DFT results

PBEsol predicts that Co₂Ti₃ (No. 123) has an a of 2.944 angstrom and a unit-cell parameter c of 15.47 angstrom.
r2SCAN+D3(BJ) predicts that a sheet of HfTaV2S8 (P2/m) (2 layers) has a density of states N(E) averaged over approximately E_F ± 0.2 eV of 0.348 states/eV per atom, a near-E_F spin polarization of 84.16 % and a largest single-site spin moment (m_max) of 1.446 μ_B.
r2SCAN predicts that BaPtBi3 (Pmn21) has an a of 7.096 angstrom, a b-axis lattice constant of 6.659 angstrom, a unit-cell parameter c of 6.644 angstrom, a calculated density of 10.15 g cm⁻³, an average nearest-neighbor distance of 2.879 angstrom and a min. internuclear distance of 2.718 angstrom.
optB88-vdW gives the (0 1 0) facet of Zr₂Sc₂O₇ (No. 12) (8.9 Å film) a γ_surf of 1.2 J m-2.
PBEsol gives the (1 0 1) facet of bct tin (No. 139) (12.8 Å film) an E_vac − E_F of 4.1 eV. When Sn (phase not stated) is measured, the work function is 4.42 eV (relatively uncertain value, contact potential difference).
r2SCAN gives the (1 1 0) facet of BiSn₄Te₅ (No. 87) (14.1 Å film) (remark: doubtful) a density of states N(E) averaged over approximately E_F ± 0.2 eV of 0.439 states/eV per atom.
r2SCAN+rVV10 predicts that the (100) surface of KNaLaNbO5 (P4/nmm) (8.6 Å film) has a computed band gap of 3.4 eV.
HSE06 predicts that Hg substituting for Ag in Pd5AgP (P4/mmm) (1 in 4) has a density of states N(E) averaged over approximately E_F ± 0.4 eV of 0.322 states/eV per atom.
vdW-DF-C09 predicts that Ni₄Pd₃Cu₃La₂ (No. 65) (remark: doubtful: it includes the strain energy of another functional's geometry) has a LaPd₃Ni₂–LaCu₃Ni₂ mixing energy (P6/mmm endmembers as reference) of -17.00 meV per atom.
PBEsol predicts that an ultrathin sheet of Nb₂PdTe₆ has a density of states N(E) averaged over approximately E_F ± 0.4 eV of 0.377 states/eV per atom.
r2SCAN predicts that a neutral native S interstitial in Zn₅MgS₅Se (No. 8) (36-atom cell, from the pure elements) has a formation energy of 2.2 eV.
r2SCAN gives Ga₂SiO (No. 43) (remark: doubtful: a label or description may not fit the structure that was computed) an a of 7.113 angstrom and a b-axis lattice constant of 7.119 angstrom.
HSE06 gives substitutional Cd on the Zn site in Zn₂Si₃O₈ (No. 12) (1 in 6) a computed width of the largest electronic gap close to E_F of 4.966 eV and a computed HOMO-LUMO gap of 4.966 eV.
SOGGA predicts that the (0 0 1) facet of CoZrGe (No. 62) (7.1 Å film) (remark: doubtful: it includes the strain energy of another functional's geometry) has a γ_surf of 2.7 J m-2.
TPSSh gives a neutral Mg-on-Al antisite in Mg2CrAl3S8 (R-3m) (28-atom cell) a computed width of the largest electronic gap close to E_F of 1.699 eV, a computed HOMO-LUMO gap of 0.000 eV, a net spin magnetisation per cell of 5 μ_B and a largest single-site spin moment (m_max) of 2.894 μ_B.
GW (G0W0@HSE06) gives Bi2S3O12 (C2/c) a computed width of the largest electronic gap close to E_F of 7.256 eV and a computed HOMO-LUMO gap of 7.256 eV.